Ti<sub>4</sub>Ru<sub>4</sub>C<sub>3</sub>N (I4mm, #107) / HISS / V/N: 11 A^3/atom
Pt<sub>3</sub>TeS<sub>5</sub> (Cm, #8) / rev-vdW-DF2 (remark: doubtful: it includes the strain energy of another functional's geometry) / ΔH<sub>f</sub>: -0.4 eV/atom
TiPdNiAl (F-43m) / MACE-MPA-0 (machine-learned potential) (remark: without LO-TO splitting) / ω<sub>max</sub>(Γ): 261 1/cm
Sc<sub>6</sub>TeS<sub>12</sub> (R-3, #148) / SevenNet-0 (machine-learned potential) / G<sub>VRH</sub>: 22.81 GPa / Hill Young's modulus E<sub>H</sub>: 61.81 GPa / C<sub>11</sub>: 105.0 GPa / C<sub>12</sub>: 62.74 GPa / C<sub>13</sub>: 54.12 GPa / C<sub>33</sub>: 89.64 GPa